r2SCAN meta-GGA predicts that a C-vacancy complex (C(Ge)–V(Ge)) in diamond-cubic Ge in Fd-3m (lowest-energy structure taken separately for each charge) (remark: the spin is unsure) has a relaxation volume at charge -1, Fermi level at the top of the valence band of -31.4 Å^3, a defect relaxation volume in charge state -1 at EF = E_CBM of -38.9 Å^3, a formation energy shift per percent of tensile biaxial (001) strain, q = -1, at EF = EV of 183 meV/%, a strain sensitivity of the defect formation energy under [110] uniaxial tensile stress, signed minimum over orientations (q = -1, Fermi level at VBM) of 43 meV/% and a max. dE_f/dε over orientations (uniaxial stress ∥ [110], tensile ε > 0, q = -1, EF = E_VBM) of 137 meV/%. r2SCAN molecular dynamics gives one impact of a neutral 50 eV Ar atom on HfO2(-111) (monoclinic, clean surface) (incident 30° off normal, on a line 1.97 Å from O 1.0 Å below the top and 0.48 Å from Hf 1.5 Å below the top, slab at 0 K, depth measured down from the highest host atom, negative above it) (remark: one trajectory, not a mean) a projectile–nearest-atom separation at 0.8 fs of 3.67 Å, a projectile–nearest-atom separation at 5 fs of 3.31 Å, a projectile–nearest-atom separation at 9.2 fs of 3.05 Å, a projectile–nearest-atom separation at 13.4 fs of 2.67 Å, a projectile–nearest-atom separation at 17.6 fs of 2.30 Å and a projectile–nearest-atom separation at 21.9 fs of 1.95 Å. PBEsol on rescaled r2SCAN geometries gives I bound to the Al vacancy in Ni3Al in Pm-3m (iodine absorbed from gaseous I2 at a site bordered by 12 Ni, counting the cost of creating the vacancy by moving one Al to its elemental phase) (remark: not checked against measurements; run without spin, though r2SCAN would give the crystal moments) an E_sol (no ZPE) of 3.08 eV and a heat of solution with the ZPE correction calculated in r2SCAN of 3.10 eV. DD-RSH-CAM predicts that interstitial Zn in rhombohedral LaAlO3 in R-3c (remark: a lower state may be missing; a further charge may be stable; this method missed its lab check) has a most positive stable charge of 2 e and a lowest stable charge state q of -1 e.